Simulation summary

Crystal & Symmetry & Functional & Result \\
\hline
CCl$_{2}$O$_{3}$Pb$_{2}$ & P4/mbm & r2SCAN & rms vibrational amplitude of chlorine in the c direction at 298 K 0.166 Å; rms displacement of Cl perpendicular to c at 298 K 0.144 Å \\
As$_{2}$Sr$_{2}$Zn & Ibam & r²SCAN+rVV10 & √⟨u_a²⟩ of Sr at 298 K 0.108 Å; root-mean-square displacement of strontium atoms along b at 298 K 0.102 Å; rms vibrational amplitude of strontium in the c direction at 298 K 0.105 Å; √⟨u_a²⟩ of Zn at 298 K 0.101 Å; root-mean-square displacement of zinc atoms along b at 298 K 0.107 Å; rms vibrational amplitude of zinc in the c direction at 298 K 0.101 Å \\
PSTb & Pnma & r2SCAN & √⟨u_a²⟩ of Tb at 298 K 0.070 Å; root-mean-square displacement of terbium atoms along b at 298 K 0.068 Å; rms vibrational amplitude of terbium in the c direction at 298 K 0.079 Å; √⟨u_a²⟩ of P at 298 K 0.083 Å; root-mean-square displacement of phosphorus atoms along b at 298 K 0.081 Å; rms vibrational amplitude of phosphorus in the c direction at 298 K 0.081 Å \\
ordered Ga$_{0.2}$Al$_{0.8}$Sb & Imm2 & r²SCAN+rVV10 & √⟨u_a²⟩ of Ga at 298 K 0.107 Å; root-mean-square displacement of gallium atoms along b at 298 K 0.107 Å; rms vibrational amplitude of gallium in the c direction at 298 K 0.106 Å; √⟨u_a²⟩ of Al at 298 K 0.106 Å; root-mean-square displacement of aluminum atoms along b at 298 K 0.104 Å; rms vibrational amplitude of aluminum in the c direction at 298 K 0.105 Å \\
ScZrV2O6 & P1 & r²SCAN+U & √⟨u_a²⟩ of V at 298 K 0.062 Å; root-mean-square displacement of vanadium atoms along b at 298 K 0.061 Å; rms vibrational amplitude of vanadium in the c direction at 298 K 0.062 Å; √⟨u_a²⟩ of O at 298 K 0.071 Å; root-mean-square displacement of oxygen atoms along b at 298 K 0.071 Å; rms vibrational amplitude of oxygen in the c direction at 298 K 0.073 Å \\
4Ha-Se$_{2}$Ta & - & r²SCAN+rVV10 & rms vibrational amplitude of tantalum in the c direction at 298 K 0.088 Å; rms displacement of Ta perpendicular to c at 298 K 0.071 Å; rms vibrational amplitude of selenium in the c direction at 298 K 0.083 Å; rms displacement of Se perpendicular to c at 298 K 0.081 Å \\
BaCaFe$_{4}$O$_{7}$ & Cc & r²SCAN+U & √⟨u_a²⟩ of Fe at 298 K 0.095 Å; root-mean-square displacement of iron atoms along b at 298 K 0.095 Å; rms vibrational amplitude of iron in the c direction at 298 K 0.094 Å; √⟨u_a²⟩ of O at 298 K 0.115 Å; root-mean-square displacement of oxygen atoms along b at 298 K 0.114 Å; rms vibrational amplitude of oxygen in the c direction at 298 K 0.129 Å \\
AlO$_{4}$Ru & P2$_{1}$/c & r2SCAN & √⟨u_a²⟩ of Al at 298 K 0.059 Å; root-mean-square displacement of aluminum atoms along b at 298 K 0.065 Å; rms vibrational amplitude of aluminum in the c direction at 298 K 0.062 Å; √⟨u_a²⟩ of Ru at 298 K 0.048 Å; root-mean-square displacement of ruthenium atoms along b at 298 K 0.048 Å; rms vibrational amplitude of ruthenium in the c direction at 298 K 0.047 Å \\
As$_{2}$InLaO$_{8}$ & I$\bar{4}$ & r2SCAN & rms vibrational amplitude of lanthanum in the c direction at 298 K 0.074 Å; rms displacement of La perpendicular to c at 298 K 0.073 Å; rms vibrational amplitude of indium in the c direction at 298 K 0.097 Å; rms displacement of In perpendicular to c at 298 K 0.082 Å; rms vibrational amplitude of arsenic in the c direction at 298 K 0.088 Å; rms displacement of As perpendicular to c at 298 K 0.065 Å \\
MnPtS$_{4}$ & C2/m & r²SCAN+rVV10 & √⟨u_a²⟩ of S at 298 K 0.096 Å; root-mean-square displacement of sulfur atoms along b at 298 K 0.079 Å; rms vibrational amplitude of sulfur in the c direction at 298 K 0.083 Å \\
LuBi2O4Cl & P4/mmm & r2SCAN & rms vibrational amplitude of chlorine in the c direction at 298 K 0.136 Å; rms displacement of Cl perpendicular to c at 298 K 0.124 Å \\
Co$_{3}$GaMn$_{2}$ & P$\bar{3}$m1 & r2SCAN & rms vibrational amplitude of manganese in the c direction at 298 K 0.060 Å; rms displacement of Mn perpendicular to c at 298 K 0.060 Å; rms vibrational amplitude of cobalt in the c direction at 298 K 0.062 Å; rms displacement of Co perpendicular to c at 298 K 0.062 Å; rms vibrational amplitude of gallium in the c direction at 298 K 0.065 Å; rms displacement of Ga perpendicular to c at 298 K 0.065 Å \\